Computed values

r²SCAN predicts that the (101̄7) face of rhombohedral Li₂Sc₃AsS₄ (#166) has a γ_surf of 0.64 J/m^2. r²SCAN gives the (120) face of orthorhombic MgSiN₂ a γ_surf of 2.30 J/m^2. r²SCAN predicts that the (111) face of monoclinic Ca₂Ru₃O₈ (#12) has a γ_surf of 1.04 J/m^2. r²SCAN predicts that the (122) face of orthorhombic TaMn₆Pd (#38) has a γ_surf of 1.67 J/m^2.